DFT results

| compound | space group | system | theory | remark | result |
|---|---|---|---|---|---|
| Fe3Sn | - | (10-10) film, about 9 Å thick, with Pb for the outermost Sn | HSE06 | - | total magnetic moment per atom 2.1 μB/atom |
| (112̄0) IrZnIn₂ surface | #194 | 11.1-Å-thick slab | HSE12 | doubtful: it includes the strain energy of another functional's geometry | surface formation energy 1.1 J/m2 |
| Mg₂Sc₂Ir₄B | #139 | Sn incorporated on the Mg sublattice (Sn_{Mg}), 1 in every 8 substituted | HSE12 | - | density of electronic states g(E) within roughly 0.4 eV on either side of the Fermi level 0.184 states/eV per atom |
| TiNb₇ | #139 | W incorporated on the Nb sublattice (W_{Nb}) (site 1 of 3), 1 in every 28 substituted | PET-MAD-S 1.6 (machine-learned potential) | - | substitution energy E_sub -0.1 eV |
| (001) BiGaO₃ surface | #14 | 15.1-Å-thick slab | r²SCAN+rVV10 | - | CBM depth below vacuum 2.7 eV |
| (100) CsAuClF₂ surface | #12 | 9.4-Å-thick slab | SCAN+rVV10 | - | E_vac − E_VBM 6.1 eV |
| (101̄0) Sc₃IrRh₂Sn₃ surface | #189 | 19.2-Å-thick slab | r²SCAN+SOC | - | density of electronic states g(E) within roughly 0.2 eV on either side of the Fermi level 0.640 states/eV per atom |
| EuIn₄ | - | slab cut parallel to the (110) plane, around 9 Å in thickness | PBEsol | - | unit cell dimension a 6.373 Å; cell parameter along the b axis 9.894 Å; average nearest-neighbor distance ⟨dNN⟩ 2.998 Å; geometric thickness (center to center of the outermost atoms) 8.175 Å |
| Al5P2Sb3 | R3m | - | PBEsol | - | average electron effective mass 0.15 m_0 |
| CsScS₂ | #160 | - | PBEsol | - | modulus of rigidity (Hill average) 28.92 GPa; Young's modulus (Voigt–Reuss–Hill average) 72.83 GPa; single-crystal elastic constant C11 87.33 GPa; single-crystal elastic constant C12 30.63 GPa; single-crystal elastic constant C13 26.21 GPa |
| La₂BiO₂ | #139 | Ru incorporated on the Bi sublattice (Ru_{Bi}), 1 in every 5 substituted | PBEsol | - | density of electronic states g(E) within roughly 0.4 eV on either side of the Fermi level 0.427 states/eV per atom; degree of spin polarisation around EF -12.40 %; total magnetic moment per cell 0.286 μB; largest single-site spin moment (m_max) 0.409 μB |
| NaAlAsO4F | C2/c | (010) surface, 8.5 Å film | HSE06 | - | surface formation energy 2.4 J/m2 |